[r²SCAN with HSE06 band edges] scheelite-type yttrium vanadate (I41/a, tetragonal), vanadium self-interstitial, in the growth environment that most promotes this defect: defect formation energy E^f for a mid-gap Fermi level = -0.01 eV